Calculated properties

According to r²SCAN+rVV10, the reaction O-H* + Sn(iPr)(NMe2)3 → O-Sn(iPr)(NMe2)2* + HNMe2 (first ligand exchange) on hydroxylated rutile SnO2(110) at terminal and bridging OH coverages of 4.7 and 4.7 per nm² (slab model with a 1.29 nm² lateral cell) (remark: other bonds change too; sensitive to the slab's thickness) has a Sn–O distance for the bond formed in the reaction, in the product of 2.04 Å. At the r²SCAN+rVV10 level, the reaction O-SnI3* + H2O → O-SnI2(OH)* + HI (co-reactant's ligand exchange; following O-H* + SnI4 → O-SnI3* + HI; the grafted Sn is bonded to one O of the surface) on (101)-oriented alpha-cristobalite SiO2 with a silanol number of 4.9 OH/nm2 (all single silanols) (simulation box cross-sectional area: 1.63 nm2) shows a final length of the Sn-O bond formed in the reaction of 1.96 Å and a final length of the H-O bond formed in the reaction of 0.98 Å.